Calculated properties

| Crystal | Symmetry | System | Functional | Remark | Result |
|---|---|---|---|---|---|
| reaction Cu(hfac)* → Cu(CF3C(O)CC(CF3)O)* + H* on Al/Cu-terminated η2-CuAl(001) (axes b < c < a) | - | hfac: hexafluoroacetylacetonate | harmonic transition-state theory on rev-vdW-DF2 | this method missed its lab check on barriers; the barrier may be too low, as DFT didn't follow the whole path; a much lower path may exist | decadic logarithm of the forward rate coefficient in s⁻¹ at 200 °C -2.9; decadic logarithm of the forward rate coefficient in s⁻¹ at 300 °C 0.0; decadic logarithm of the forward rate coefficient in s⁻¹ at 400 °C 2.1; log10 of the reverse reaction rate per site in s⁻¹ at unit coverages and 300 °C 6.9 |
| gaseous La(iPr-fmd) | - | name: (N,N'-diisopropylformamidinato)lanthanum | binary-encounter-Bethe (BEB) theory on G0W0 levels//ωB97X-D3(BJ) | not checked against measurements; a ground state's spin is unsure | Maxwellian electron-impact ionization rate coefficient at Te = 2 eV 1.1e-14 m³/s; Maxwellian electron-impact ionization rate coefficient at Te = 3 eV 3.5e-14 m³/s; Maxwellian electron-impact ionization rate coefficient at Te = 5 eV 1e-13 m³/s; Maxwellian electron-impact ionization rate coefficient at Te = 10 eV 3.3e-13 m³/s |
| tetragonal ruthenium oxide | P42/mnm | N at a vacancy trap on the Ru sublattice, N incorporated from NH3 (releasing H2), 1 O neighbours, one O_Ru antisite, including vacancy formation, removed Ru referred to elemental Ru | PBEsol on rescaled r²SCAN geometries | not checked against measurements; run without spin, though r2SCAN would give the crystal moments | heat of solution without zero-point correction 5.18 eV; ZPE-corrected solution energy (ZPE from r2SCAN) 4.81 eV |
| α-quartz SiO2(10-10) with a vicinal silanol density of 7.6 nm⁻² | - | etch step (*O)3Si(OH) + HF(g) + NH3(g) → (*O)3SiF + H2O(g) + NH3(g) (HF replacing OH, with NH3 as the proton's relay), simulation cell of 1.31 nm² | r²SCAN+rVV10 | the saddle covers only a later part of the step | lower limit for the imaginary reaction-coordinate frequency of the activated complex 263 1/cm |
| gallium-doped Si3Ge (P-4m2) containing 1.9×10²⁰ cm⁻³ of substitutional Ga_Si (0.521% of that sublattice) | - | ordered alloy, periodic array of neutral dopants, site beside 2 Si and 2 Ge, at the undoped r2SCAN lattice, a competing form, moved to the site beside 4 Si, site symmetry -42m | DFT (r2SCAN) | not checked against measurements | ΔE with respect to the energetically preferred structure of site symmetry mm2 0.12 eV; interatomic distance from Ga averaged over its first nearest neighbors (1NN) 2.384 Å; deviation of the gallium position from the ideal site 0.00 Å |
| clean Ir(111) surface | - | C atom (in C8H20N2Si; bonded to N and 3 C; C-N 1.49 Å, C-C 1.53 Å) of reacted SiH2(NHtBu)2 (split into C8H20N2Si (on Ir) and 2 × H (on Ir)), θ = 0.63 nm⁻² | r²SCAN ΔSCF on r²SCAN+rVV10 geometries | not checked against measurements; other products may be lower; a charge-transfer final state, so the main line may lie higher | core-level C 1s binding-energy shift (relative to C bonded to N and 3 C in gaseous SiH2(NHtBu)2, after adding the adsorbate-free surface's work function) -0.14 eV; final-state (screening) part of the C 1s shift (relative to C bonded to N and 3 C in gaseous SiH2(NHtBu)2, after adding the adsorbate-free surface's work function) -1.58 eV |
| HfZrO4 | Pc | C on O's site next to Ta on Hf's site, an ordered alloy, in its lowest form at each charge | DD-r²SCAN | its two charges lie on unlike sites or axes; not checked against measurements | (3+/-) defect level above the top of the valence band 3.18 eV; linear pressure coefficient of ε(+3/-1) − E_VBM -1 meV/GPa; pressure coefficient of the (+3/-1) transition level relative to the conduction band, as depth below the CBM 15 meV/GPa |
| amorphous In-Ga oxide (In:Ga = 1:1) | - | O atom (bonded to 1 In and 3 Ga; 2.87 Å from the defect) at an O vacancy with one H 2.4 Å away (charge -1; as H on metal; the missing O was bonded to 1 In and 2 Ga; the metals nearest to the vacant site are Ga at 1.3 Å, In at 1.9 Å, Ga at 2.2 Å, Ga at 3.6 Å and In at 3.6 Å) | LAK on r²SCAN geometries | such values missed their lab check; a learned potential made the glass; metals trap two of the electrons, and in HSE06 such forms are almost never as stable as charge +1 | nuclear quadrupole coupling constant C_Q of ¹⁷O 3.82 MHz |